Calculated properties

[HSE06 ΔSCF on r2SCAN+rVV10 geometries] hydroxylated anatase TiO2(001), with 4.7 terminal OH per nm², O atom (in C9H21O6Ti; bonded to 2 O) of the adsorbed product of the step O-Ti(OiPr)3* + O3 → O-Ti(OiPr)2(OCMe2-OOOH)* (earlier: Ti(OiPr)4 binds at O-H and loses OiPr as iPrOH), coverage 0.78 per nm² (remark: not checked against measurements; the real surface's full reconstruction is left out; the product may have lower forms; less sure, as electrons probably drifted into a level that the hole pulls down): core-level O 1s binding-energy shift (relative to O bonded to 2 O in gaseous O3) = -7.54 eV
[PBE0-D3(BJ)//ωB97X-D3(BJ)] gas-phase dissociative electron attachment e⁻ + SiCl2(NMe2) → SiCl(NMe2)⁻ + Cl (remark: not checked against measurements): thermochemical onset at 0 K = 2.51 eV
[r2SCAN-D4//ωB97X-D3(BJ)] gas-phase negative ion formation via e⁻ + RuH2(CO)3 → RuH(CO)3⁻ + H (remark: not checked against measurements): thermochemical onset at 0 K = 0.50 eV
[transition-state theory on ωB97M-V//PBE0-D3(BJ)] gas-phase reaction SbH2F → SbH + HF (remark: not checked against measurements; the products need a change of spin): log10[k∞(200 °C)/s⁻¹] = -11.2, log10[k∞(300 °C)/s⁻¹] = -6.9, log10[k∞(400 °C)/s⁻¹] = -3.8
[ωB97M-V//r2SCAN+rVV10] H-passivated Si(100)-2×1 with each dimer atom bonded to one H, reaction Mo(MeCp)(CO)2(NO) → Mo(CO)2(NO)* + MeCp* (opening one of the surface's Si-Si bonds; Mo(MeCp)(CO)2(NO) = dicarbonyl(methylcyclopentadienyl)(nitrosyl)molybdenum), supercell area of 1.18 nm² (remark: r2SCAN+rVV10 missed its lab check on barriers; a lower path may exist): Ea from the adsorbed state = 3.13 eV, ΔETS (vs. separated reactants) = 2.42 eV
[RPBE//rev-vdW-DF2] RhSi in Pnma: E_f = -0.79 eV per atom; vs lab value: RhSi (P213): formation enthalpy -122.17 kJ/mol
[PBEsol] wurtzite-type GaN with lutetium substituted on 33.3% of the cation sites, (0001) film, biaxial strain ε = +3%, one quasi-random cation arrangement in a Ga32Lu16N48 cell (remark: not checked against measurements): longitudinal acoustic velocity along c (open circuit) = 5.44 km/s
[HSE06] cubic Y2O3 in Ia-3, F on O's site next to N on O's site, in its lowest form at each charge (remark: the supercell may bias an open shell's anisotropy; not checked against measurements): variation in defect formation energy with Fermi level at the top of the valence band, charge state +1, isotropic volume change of -1.5% = 57 meV, variation in defect formation energy with Fermi level at the top of the valence band, charge state +1, isotropic volume change of +1.5% = -58 meV, change in defect formation energy at -2% biaxial strain in the (001) plane, most favorable orientation, charge state +1, Fermi level at the VBM = 48 meV, change in defect formation energy at +2% biaxial strain in the (001) plane, most favorable orientation, charge state +1, Fermi level at the VBM = -75 meV, change in defect formation energy at -1% strain under uniaxial stress along [110] for charge state +1, most favorable orientation, Fermi level at the VBM = 4 meV, change in defect formation energy at +1% strain under uniaxial stress along [110] for charge state +1, most favorable orientation, Fermi level at the VBM = -31 meV
[r2SCAN-D4//PBE0-D3(BJ)] gas-phase reaction SeH(NH2) → Se + NH3 (remark: not checked against measurements; the products need a change of spin): single-step barrier height in enthalpy at 298 K = 145.9 kJ mol⁻¹
[r²SCAN] corundum (Al2O3), Ru interstitial, total spin moment of 1 μB in the +3 charge state and 0 μB in the +2 charge state, with a metastable structure in the +2 charge state (remark: this method missed its lab check): (2+/3+) triple donor level above the valence band = 1.68 eV, (2+/3+) triple donor level below the conduction band = 5.47 eV
[PBE0-D3(BJ)//ωB97X-D3(BJ)] the gas-phase dissociative ionization e⁻ + MoF5(NHtBu) → MoF5 + NHtBu⁺ (rearranged) + 2 e⁻ (remark: not checked against measurements): thermochemical onset at 0 K = 7.04 eV
[PBE0-D3(BJ)//ωB97X-D3(BJ)] gaseous Ir(OAc)2⁻, singlet, anion of: bis(acetato)iridium: ΔE_elec(triplet − singlet) = 0.18 eV
[harmonic transition-state theory on RPBE//rev-vdW-DF2] *SiH3I → *SiH3 + *I over Cu(111) (remark: the reactant is unbound in this method, so this means little): log₁₀ of the forward rate constant kf (s⁻¹) at 200 °C = 11.7, log₁₀ of the forward rate constant kf (s⁻¹) at 300 °C = 11.8, log₁₀ of the forward rate constant kf (s⁻¹) at 400 °C = 12.0
[RPBE//rev-vdW-DF2] adsorbed CH2CCH on Ni/Si-terminated NiSi(111) (remark: the same calculation in rev-vdW-DF2 missed its lab check): E_form using CH4 gas and H2 gas as references = 3.69 eV
[transition-state theory on rev-vdW-DF2//r2SCAN+rVV10] H-precovered Si(001)-(2×1), reaction site excepted, with one C atom in the subsurface directly under the site, reaction SiH2Cl2(g) → SiH2Cl* + Cl* (dissociative adsorption) at the two atoms of one dimer (bare Si and bare Si), surface supercell of 2.36 nm² (remark: r2SCAN+rVV10 missed its lab check on barriers): log10(k/s⁻¹) from the adsorbed state at 800 °C = 11.5, log10(k/s⁻¹) from the adsorbed state at 1000 °C = 11.6
[HSE06] H interstitial in 10:1:1 (In:Ga:Zn) amorphous In-Ga-Zn oxide, sample #4 (177 atoms), Fermi level at the CBM, relative to ½H2 (remark: a learned potential made the glass; not checked against measurements): minimum formation energy among the sites for charge +1 = -1.52 eV, formation energy E_f at the most favorable site for charge -1, with the -1 state restricted to the hydride = 0.69 eV, E_form at the most stable site (OH beside 2 trapped e⁻, q = -1) = 0.27 eV
[RPBE] L12 Al3Sc(111) / 7 atomic planes of N-terminated rock-salt TiN(111) / L12 Al3Sc(111) junction, bottom electrode first and aligned with the top one, 1:4:1 matched surface cells, up to 2.3% strain, close-packed rows parallel (remark: the same calculation in r2SCAN missed its lab check; an idealized interface): work of adhesion at the upper TiN/Al3Sc interface = 3.60 J/m2
[scalar-relativistic Hartree-Fock] isolated neutral Mn–I atom pair, lowest electronic state found, head-on collision, vs. center-of-mass energy (remark: not checked against measurements): minimum interatomic separation R_min in a collision at 1 eV = 2.046 Å, minimum interatomic separation R_min in a collision at 3 eV = 1.945 Å, minimum interatomic separation R_min in a collision at 10 eV = 1.729 Å, minimum interatomic separation R_min in a collision at 30 eV = 1.452 Å, minimum interatomic separation R_min in a collision at 100 eV = 1.143 Å, minimum interatomic separation R_min in a collision at 300 eV = 0.877 Å
[B3LYP-D4/C-PCM] fourth intermediate in the aqueous cleavage of the Si-N bond of SiF3-N(SiH3)2 (a cluster model of silicon nitride) by water (helped by ethylenediamine), 3 further explicit waters, etchant at 1 mol/L, associative path; at this point: adduct: length of the Si–N bond to the leaving group = 2.059 Å
[CCSD(T)//ωB97X-D3(BJ)] gaseous TiBr2, name: titanium dibromide: ionization energy without geometry relaxation = 8.35 eV
[HSE06 on r2SCAN+rVV10 geometries] free-standing (010) slab of polar orthorhombic (Pca21) ZrO2 with 6 cation layers, polar direction c, strained +3% along both in-plane directions, no surface passivation (remark: not checked against measurements; it may have no barrier to the lower form; only metastable; the k-mesh can miss a band edge): mean IE of the two faces = 8.13 eV, electron affinity averaged over both surfaces = 3.23 eV, calculated Eg (counting any surface states) = 4.90 eV
[HISS + transition-state theory with r2SCAN prefactors] an O vacancy in amorphous In-Zn oxide (In:Zn = 1:5) (remark: a learned potential made the glass; not checked against measurements): standard deviation across samples of the Arrhenius activation energy of defect diffusion, charge state +2, 100 to 400 °C = 0.23 eV
[HSE06 on r2SCAN geometries] amorphous InGaZnO4 quenched at 270 K/ps, O atom (bonded to 2 Ga and 2 Zn; 3.60 Å from the defect) at interstitial H (charge -1; as a hydroxyl; nearest metals Zn at 2.5 Å, In at 2.5 Å, In at 2.7 Å, Zn at 2.7 Å and Zn at 2.8 Å) (remark: such values missed their lab check; a learned potential made the glass; the structure isn't a minimum in HSE06; it may ionize in a larger cell; metals trap two of the electrons, and in HSE06 such forms are almost never as stable as charge +1; includes a lasting rearrangement of the glass): ¹⁷O C_Q = 2.65 MHz
[HSE06//r2SCAN+rVV10] initially bare rutile SnO2(110), after adsorbing 4.7 HCl per nm², 1.29 nm² cell (remark: sensitive to the slab's thickness): surface-modification-induced change in vacuum level relative to the electrostatic potential at the slab center = -0.02 eV